First-principles data

We ran PET-OMat-S (machine-learned potential) on IrRhSn4 (space group P4/mmm) and found that its bulk modulus is 103 GPa.